Calculated properties

| Compound | System | Method | Remark | Result |
|---|---|---|---|---|
| M-phase (P21/c) ZrO₂ (1̄01) film with 8 layers of metal ions and vacuum on both sides | 1 O removed per 35 Å² of each surface, with 2 Cl added in place of each | one-shot HSE06 on r²SCAN+rVV10 orbitals and geometries | this method missed its lab check; the k-mesh can miss a band edge | ionisation potential from the bulk valence band maximum averaged over the two faces 9.73 eV |
| a free-standing (111) film of 6 cation layers cut from monoclinic (P21/c) Hf0.5Zr0.5O2 | Hf and Zr in alternate planes, bare | one-shot HSE06 on r²SCAN+rVV10 orbitals and geometries | not checked against measurements; the k-mesh can miss a band edge | average ionization potential of the two surfaces 7.88 eV; EA (average of both surfaces) 2.47 eV; calculated band gap Eg (counting any surface states) 5.41 eV |
| freestanding (100)-oriented antipolar Pbca HfO₂ thin film with a thickness of 6 cation layers | H₂O adsorbed on both surfaces at 3 per 26 Å² each, indexed to lattice parameters 10.0, 5.2 and 5.0 Å | r²SCAN+rVV10 | the same calculation in HSE06 missed its lab check; some molecules are loosely bound and turn easily; sensitive to the arrangement of H; the k-mesh can miss a band edge | ionisation potential from the bulk valence band maximum averaged over the two faces 7.89 eV |